1. initially adsorbate-free Mo(110) slab with S added at an areal density of 14.3 nm⁻², recoil ejection of S from the surface, one trajectory with 6.231 eV imparted along the outward normal to the topmost atom, S, held to the surface by 1 S-Mo bond, 0.84 nm² surface cell at 0 K: r2SCAN molecular dynamics magnetic moment within the S's atomic spheres (at 8.89 fs) 0.00 μB, magnetic moment within the S's atomic spheres (at 19.31 fs) 0.60 μB, magnetic moment within the S's atomic spheres (at 31.59 fs) 0.74 μB, magnetic moment within the S's atomic spheres (at 45.98 fs) 0.84 μB, magnetic moment within the S's atomic spheres (at 65.74 fs) 0.91 μB, magnetic moment within the S's atomic spheres (at 92.46 fs) 0.96 μB